We ran r2SCAN on Sr6CaZr(BO3)6 (R-3) and found that its ab-plane effective electron mass is 11 mₑ and its c-axis electron effective mass is 16 mₑ.
When Mg2Ga2SeS4 (P-3m1) is calculated with r2SCAN+rVV10, the ab-plane effective electron mass is 0.19 mₑ and the c-axis electron effective mass is 0.41 mₑ.
We ran r2SCAN on NaRaCuF6 (sodium radium copper fluoride) (P312, No. 149) and found that its ab-plane effective electron mass is 33 mₑ.
When NaTlRuCl6 (C2) is calculated with r2SCAN+rVV10, the effective mass of electrons at an angle of 2° to [10−1] is 22 mₑ.
When Sr3Mo2N6 (Imm2) is calculated with r2SCAN, the me* along a is 0.26 mₑ and the c-axis electron effective mass is 1.3 mₑ.
When antimony trifluoride (SbF3) (Pnma, No. 62) is calculated with r2SCAN+rVV10, the c-axis electron effective mass is 1.1 mₑ, the electron effective mass along b is 4.9 mₑ and the me* along a is 12 mₑ.
When Cs2GeTe4 (Pnma, No. 62) is calculated with r2SCAN+rVV10, the electron effective mass along b is 0.44 mₑ, the me* along a is 0.47 mₑ and the c-axis electron effective mass is 0.96 mₑ.
When Tutton salt K2Ni(SeO4)2·6H2O is calculated with r2SCAN+U, the me* along a is 0.61 mₑ, the electron effective mass perpendicular to the ab plane is 0.63 mₑ and the electron effective mass along b is 0.65 mₑ.
When BaMg2F7 (barium magnesium fluoride) (Cmmm, No. 65) is calculated with r2SCAN, the me* along a is 43 mₑ.
We ran r2SCAN+rVV10 on CaDyCuTe3 (calcium dysprosium copper telluride) (P21/m, No. 11) and found that its electron effective mass along b is 0.24 mₑ, its me* along a is 0.27 mₑ and its electron effective mass perpendicular to the ab plane is 18 mₑ.
When Na2BeS2 (sodium beryllium sulfide) (Ibam, No. 72) is calculated with r2SCAN, the me* along a is 0.32 mₑ, the electron effective mass along b is 0.35 mₑ and the c-axis electron effective mass is 0.36 mₑ.
When AgZrCl6 (silver zirconium chloride) (C2/m, No. 12) is calculated with r2SCAN+rVV10, the conduction-band effective mass along the [101] axis is 3.9 mₑ and the electron effective mass along b is 5.6 mₑ.
We ran r2SCAN+rVV10 on cyanuric chloride (C3N3Cl3) (C2/c, No. 15) and found that its electron effective mass along b is 1.7 mₑ, its conduction-band effective mass at 8° from the c axis is 3.0 mₑ and its effective mass of conduction electrons along a direction inclined 8° to the reciprocal lattice vector a* is 12 mₑ.
When Ba2As2O5 (P21/c, No. 14) is calculated with r2SCAN, the electron m* at 6° relative to the a–b plane normal is 0.65 mₑ, the electron effective mass along a direction 6° from [100] is 1.1 mₑ and the electron effective mass along b is 3.1 mₑ.
We ran r2SCAN+U on K2UI4Br2 (C2/m, No. 12) and found that its electron effective mass along a direction 10° from [100] is 11 mₑ and its electron effective mass along b is 28 mₑ.
When Cs2SrCu2Cl6 (cesium strontium copper chloride) (C2/m, No. 12) is calculated with r2SCAN+rVV10, the electron effective mass along b is 0.42 mₑ, the electron effective mass along a direction 2° from [100] is 0.48 mₑ and the electron m* at 2° relative to the a–b plane normal is 0.58 mₑ.
We ran r2SCAN+rVV10 on Cs2AgVS4 (cesium silver vanadium sulfide) (Fddd, No. 70) and found that its me* along a is 3.8 mₑ, its electron effective mass along b is 5.6 mₑ and its c-axis electron effective mass is 7.0 mₑ.
We ran r2SCAN on AgBi2O4 (silver bismuth oxide) (P4/ncc, No. 130) and found that its ab-plane effective electron mass is 3.6 mₑ and its c-axis electron effective mass is 3.9 mₑ.
We ran r2SCAN on TlSrRhF6 (thallium strontium rhodium fluoride) (Imma, No. 74) and found that its me* along a is 0.94 mₑ, its c-axis electron effective mass is 6.8 mₑ and its electron effective mass along b is 13 mₑ.
When RbMnCl3·2H2O (P-1, No. 2) is calculated with r2SCAN+U, the electron effective mass along a direction 17° from [100] is 0.45 mₑ, the effective mass of electrons at an angle of 12° to [1−11] is 0.50 mₑ and the effective mass of electrons at an angle of 18° to [111] is 0.53 mₑ.
We ran r2SCAN+U on AlMoO(PO4)2 (P4/ncc) and found that its ab-plane effective electron mass is 14 mₑ and its c-axis electron effective mass is 3.0 mₑ.
We ran r2SCAN+rVV10 on Cs2Cd2Te2S (C2/m, No. 12) and found that its electron effective mass along b is 0.21 mₑ, its electron effective mass along a direction 7° from [100] is 0.48 mₑ and its electron m* at 7° relative to the a–b plane normal is 3.8 mₑ.
When RaCuCmS3 (Cmcm, No. 63) is calculated with r2SCAN+rVV10, the me* along a is 0.39 mₑ, the electron effective mass along b is 0.72 mₑ and the c-axis electron effective mass is 0.92 mₑ.
When KOsCl2F6 (Pmmn, No. 59) is calculated with r2SCAN+rVV10, the electron effective mass along b is 26 mₑ.